Computed values

PBEsol ΔSCF on r²SCAN+rVV10 geometries predicts that an O atom (in C6H15O3Si; bonded to C and Si) of the adsorbed product of the step O-H* + Si(OEt)4 → O-Si(OEt)3* + EtOH on OH-terminated m-HfO2(-111) (terminal OH: 2.3 nm⁻², bridging OH: 2.3 nm⁻²) (surface concentration Γ = 0.76 nm⁻²) (remark: its lab check passed, but had no case like this; the product may have lower forms) has an EB(O 1s) (adsorbate-free surface E_vac = 0, calibrated to one experimental line) of 536.53 eV and an O 1s chemical shift referenced to the substrate's own O 1s line of 1.18 eV. r²SCAN ΔSCF on r²SCAN+rVV10 geometries predicts that a surface O atom (bonded to Si, and to Si of the adsorbate; 0.1 Å above the adsorbate-free surface's top heavy atom) beside the adsorbed product of the step O-SiHCl2* + H2O → O-SiHCl(OH)* + HCl (earlier: SiHCl3 binds at O-H and loses Cl as HCl) on (101)-oriented α-cristobalite SiO2 with a single-silanol surface concentration of 4.9 × 10¹⁴ cm⁻² (surface concentration Γ = 0.61 nm⁻²) (remark: its lab check passed, but had no case like this; the product may have lower forms) has an EB(O 1s) (adsorbate-free surface E_vac = 0, calibrated to one experimental line) of 538.11 eV, an O 1s chemical shift referenced to the substrate's own O 1s line of 0.14 eV, an initial-state term of ΔEB(O 1s) relative to the substrate line of 0.04 eV and a final-state contribution to the O 1s core-level shift relative to the substrate peak of 0.10 eV. PBEsol ΔSCF on r²SCAN+rVV10 geometries gives a surface O atom (bonded to Ga, and to Zn of the adsorbate; 0.7 Å above the adsorbate-free surface's top heavy atom) beside the adsorbed product of the step O-H* + O-ZnEt* → (O)2Zn* + C2H6 (earlier: ZnEt2 binds at O-H and loses Et as C2H6) on InGaZnO4 (amorphous, 6.9 surface OH per nm²) (surface concentration Γ = 0.86 nm⁻²) (remark: its lab check passed, but had no case like this; one small patch, and a learned potential made the glass; the surface is metastable, as it has a lower form; the product may have lower forms) an EB(O 1s) (adsorbate-free surface E_vac = 0, calibrated to one experimental line) of 534.90 eV and an O 1s chemical shift referenced to the substrate's own O 1s line of 0.26 eV. r²SCAN ΔSCF on r²SCAN+rVV10 geometries predicts that a surface O atom (bonded to 2 H and Al; donating an H bond to O; 0.1 Å below the adsorbate-free surface's top heavy atom) beside reacted MeSO3H (split into CH3O3S (on Al) and H (on O)) on amorphous Al2O3 with 7.2 OH per nm² (coverage 0.90 per nm²) (remark: its lab check passed, but had no case like this; one small patch, and a learned potential made the glass; the surface is metastable, as it has a lower form; other products may be lower) has an EB(O 1s) (adsorbate-free surface E_vac = 0, calibrated to one experimental line) of 539.97 eV, an O 1s chemical shift referenced to the substrate's own O 1s line of 3.94 eV, an initial-state term of ΔEB(O 1s) relative to the substrate line of 2.57 eV and a final-state contribution to the O 1s core-level shift relative to the substrate peak of 1.37 eV.